First-principles data

* zinc-blende InAs (space group F-43m), H on As's site, neutral, H relaxed off the site, like an interstitial beside a vacancy: PBEsol (remark: from a small supercell, whose images affect the defect strongly; the host's gap nearly or wholly closes in this functional; rough, as a distortion around the defect is nearly unstable) longitudinal force constant between H and each of the 2 nearest In atoms neighboring it or its starting site 1.1 eV/Å², k_stretch(H–In) for the 3rd–4th closest In to H among those adjacent to it or to its initial site 0.0 eV/Å²